crystal, symmetry, functional, DOS within ~0.2 eV of EF [states/eV per atom]
Au3CuSn4, P2/m, PBEsol+D3(BJ), 0.341